DFT results

ThPd2Si2 (I4/mmm) by r²SCAN → formation enthalpy -0.96 eV atom⁻¹
Ba₄CaCu₃O₉ (No. 223) by HSE06 → calculated VBM–CBM gap 0.00 eV